Computed values

- Y2AgCu [P4/mmm]: HSE elastic Debye temperature 267.2 K
- Ba2AgO2Cl [R-3m]: r²SCAN (remark: doubtful: it includes the strain energy of another functional's geometry) formation energy -2.28 eV/atom